DFT results

Q: What does GGA-PBE give for the CuZn3(0001) surface (space group P6_3/mmc) (d_slab = 6.4 Å)?
A: The work function is 4.45 eV.

Q: What does GGA-PBE give for the HfZr2Ni3Al3(010) surface (space group Amm2) (d_slab = 5.9 Å)?
A: The work function is 3.64 eV.

Task: estimate the r²SCAN result for the ZrSi2-type hafnium disilicide(001) surface (d_slab = 7.3 Å).
Answer: work function 4.35 eV
When HfSi2 (Cmcm) is measured, the work function is 4.51 eV (298 K).

Q: What does GGA-PBEsol give for a film with its surfaces parallel to the (10-10) planes of NiCu2Al3 (approx. thickness: 7 Å, orientation: {211} (parent cubic basis), substitution: Co for outermost Al)?
A: The work function is 4.88 eV.

Task: estimate the GGA-PBEsol result for the MgAl2(10-11) surface (space group P-3m1) (d_slab = 7.6 Å).
Answer: work function 3.84 eV

Q: What does GGA-PBE give for the PdAu2(001) surface (space group Cmcm) (d_slab = 10.3 Å)?
A: The work function is 5.18 eV.

Task: estimate the PBE+D3(BJ) result for a sheet of VCl3 (space group R-3) (1 layer).
Answer: work function 5.84 eV

Task: estimate the RPBE result for the (010) surface of LiB2C4 (space group Amm2) (3.9 Å film).
Answer: work function 5.08 eV

Q: What does GGA-PBEsol give for a film with its surfaces parallel to the (11-20) planes of Ca2N (calcium subnitride) (thickness of about 9 Å, with substitution of the outermost Ca by Sr)?
A: The work function is 2.26 eV.

Task: estimate the LDA result for the MnNiP(010) surface (space group Pnma) (d_slab = 5.2 Å).
Answer: work function 4.59 eV

Task: estimate the r²SCAN result for the (110) surface of SnGeSb2 (space group I-42d) (11.5 Å film).
Answer: work function 4.15 eV

Task: estimate the AM05 result for a film with its surfaces parallel to the (001) planes of SrSi2 (strontium disilicide) (thickness of about 8 Å, with substitution of the outermost Si by Ga).
Answer: work function 2.78 eV

Task: estimate the PW91 result for the ordered Hf0.5Ti0.5Si(010) surface (space group P2_1/m) (d_slab = 9.2 Å).
Answer: work function 3.73 eV

Task: estimate the PW91 result for the TiMn2Sn(100) surface (space group Ama2) (d_slab = 4.4 Å) (remark: doubtful).
Answer: work function 4.14 eV

Task: estimate the GGA-PBE result for the TiNbO4(100) surface (space group I-4m2) (d_slab = 7.9 Å).
Answer: work function 3.81 eV

Task: estimate the r²SCAN result for the WPt(001) surface (space group Pmma) (d_slab = 5.0 Å).
Answer: work function 5.11 eV